| crystal | symmetry | system | observed | theory | remark | energy of formation [eV/atom] |
|---|---|---|---|---|---|---|
| SnSSe | C2/m | - | - | r²SCAN+D3(BJ) | - | -0.51 |
| K7Au5Sb4O16 | P2 | - | - | r2SCAN | - | -1.29 |
| ordered Zr2PtZn0.75Hg0.25 | Immm | - | - | r2SCAN | - | -0.60 |
| PbB2S4 | I422 | - | - | PBEsol | - | -0.50 |
| Rh3In4 | R-3m | - | - | r2SCAN | - | -0.48 |
| Y4CoPtPd | P2/m | - | - | vdW-DF-cx | doubtful: it includes the strain energy of another functional's geometry | -0.63 |
| Mg3LiCu2 | P4/mmm | - | - | HSE06 | doubtful: it includes the strain energy of another functional's geometry | -0.10 |
| SeO2 | P21 | - | SeO2 (P42/mbc): formation enthalpy -225.35 kJ/mol (298 K) | rev-vdW-DF2 | - | -0.78 |
| WNiAl | Cmmm | - | - | SevenNet-l3i5 (machine-learned potential) | doubtful: it relaxed to a cell whose proportions differ from the given one's by over 8% | -0.16 |
| ordered NbS0.5Se0.5Te | P3m1 | P3m1 ordering, 4% unlike pairs | - | HSE06+D3(BJ) | doubtful: it includes the strain energy of another functional's geometry | -0.77 |
| Pb3SnCd2Te6 | P-3m1 | - | - | MACE-MPA-0 (machine-learned potential) | - | -0.37 |
| ScBiSe3 | P2_1/m | - | - | PBEsol | - | -1.02 |
| ordered In0.5Ga0.5P | R3m | R3m ordering, 38% unlike pairs | - | PBEsol | - | -0.27 |
| Mg7Sn | P-6m2 | - | - | LAK | - | 0.00 |
| TaNiGa2 | P4/mmm | - | - | r2SCAN | - | -0.27 |
| Mg2HfBiO6 | R3 | - | - | AM05 | doubtful: it includes the strain energy of another functional's geometry | -2.39 |
| Sn2MnSe3S3 | Cm | - | - | rVV10 | - | -0.42 |
| Ag2SnSbSe4 | P2/m | - | - | AM05 | doubtful: it includes the strain energy of another functional's geometry | -0.23 |
| Sc2AgGa2 | P4/mbm | - | - | SevenNet-l3i5 (machine-learned potential) | - | -0.50 |
| ordered GeS0.4Se0.4Te0.2 | C2/m | - | - | SCAN+rVV10 | doubtful: it includes the strain energy of another functional's geometry | -0.14 |
| orthorhombic lanthanum tantalate | - | - | - | MS-PBEl | doubtful: it includes the strain energy of another functional's geometry | -3.17 |
| Pu2SOBr2 | P-4m2 | - | - | PBEsol | - | -1.65 |
| Pb2ScNbO6 (lead scandium niobate) | C2/m | - | - | LDA | doubtful: it includes the strain energy of another functional's geometry | -2.62 |
| TaMoRuRh5 | Pmm2 | - | - | BLYP | doubtful: it includes the strain energy of another functional's geometry | -0.31 |
| Pd3Si | Pm-3m | - | Pd3Si (Pnma): formation enthalpy -252.3 kJ/mol | rev-vdW-DF2 | - | -0.41 |
| YAuZn | Pnma | - | - | HSE06 | - | -0.73 |
| CoPtSe4 | P1 | - | - | HSE06 | doubtful: it includes the strain energy of another functional's geometry | -0.38 |
| Bi5SbS4Te5 | P3m1 | - | - | r²SCAN+D3(BJ) | - | -0.31 |
| Ta4RhSn | I422 | - | - | HSE06 | - | -0.11 |
| Zr6FeCu5 | Immm | - | - | r2SCAN | - | -0.09 |
| CrRh4NiGa2 | P4/mmm | - | - | optB86b-vdW | doubtful: it includes the strain energy of another functional's geometry | -0.35 |
| MgV2S4 | Pnnm | - | - | PBEsol | - | -1.18 |